r2SCAN run on LuAlO3 [Imma], neutral O vacancy (3-fold site), 40-atom cell finished: average displacement of first-nearest-neighbor atoms away from the defect site = -0.016 Å, maximum displacement of a host atom from its unrelaxed position = 0.056 Å